Ca2AuO3 [C2/m] / SevenNet-l3i5 (machine-learned potential) / Voigt–Reuss–Hill shear modulus 37.85 GPa / E_Hill 98.20 GPa / highest Γ-point phonon frequency of the simulation cell 493.7 cm-1 / Poisson's ratio (Voigt–Reuss–Hill average) 0.297 / vL (polycrystal) 4.582 km/s / aggregate shear-wave velocity VS 2.462 km/s
KRbTiCl5 [Pmmm], 1/1 superlattice / rMS-RPBEl (remark: doubtful: it includes the strain energy of another functional's geometry) / ΔHf -1.8 eV/atom
Sc2RuLi [Fm-3m] / DFT (PBEsol) / mean density of states in a window of roughly ±0.4 eV centred on EF 0.632 states/eV per atom
Y2Si3Ge3 [Amm2], 1 + 1 superlattice / TASK / mean density of states in a window of roughly ±0.4 eV centred on EF 0.282 states/eV per atom